Simulation summary

- MoO2I2_ads + AlH2_ads → AlH2I_ads + MoO2I_ads over Mo(110): optB88-vdW//rev-vdW-DF2 (remark: this method puts whole depositions too far uphill; a bond is so stretched that an adsorbate may be little more than its pieces) reaction energy relative to isolated adsorbed species, without coadsorbate interactions -0.17 eV
- amorphous InGaZnO4 with 6.9 OH per nm², reaction O-H* + HfCl4 → O-HfCl3* + HCl (first ligand exchange), 1.16 nm² cell: r2SCAN+rVV10 (remark: not checked against measurements; a more strongly bound state lies off this path; one patch of a glass that a learned potential made) E_ads of the unreacted molecule (negative = bound) -2.75 eV
- O vacancy with 2 added F atoms near the amorphous HfO2/amorphous InGaZn4O7 interface, 0.9 Å into the amorphous InGaZn4O7 from interface 2: HSE06 hybrid DFT (remark: one site in one model; a nearby site is lower; a lower state of another sort isn't counted; a lower structure may be missing; not checked against measurements) energy gained by binding 2 separate interstitial F atoms from 6.1 Å into a-InGaZn4O7 (positive if bound), EF at the top of the a-InGaZn4O7 valence band 4.18 eV, energy gained by binding 2 separate interstitial F atoms from 6.1 Å into a-InGaZn4O7 (positive if bound), EF at the middle of the a-InGaZn4O7 band gap 4.18 eV
- isolated neutral Zn–Cd diatomic system, lowest electronic state found, spin-unrestricted: scalar-relativistic r2SCAN expectation value of the total spin-squared operator S² at r = 0.35 Å 0.00, expectation value of the total spin-squared operator S² at r = 0.4 Å 0.00, expectation value of the total spin-squared operator S² at r = 0.45 Å 0.00, expectation value of the total spin-squared operator S² at r = 0.5 Å 2.01, expectation value of the total spin-squared operator S² at r = 0.6 Å 2.01, expectation value of the total spin-squared operator S² at r = 0.7 Å 2.01